Simulation summary

crystal & space group & case & theory & E_f [eV/atom] \\
\hline
Mg10Ge3O16 & R-3m & nonmagnetic calculation & DFT-r2SCAN & -2.69 \\